RuCp2 adsorbed on bare TiN(100), coverage 0.86 × 10¹⁴ cm⁻², molecular state
functional: r2SCAN+rVV10
shortest interfacial C-Ti bond, adsorbate C to substrate Ti: 3.03 angstrom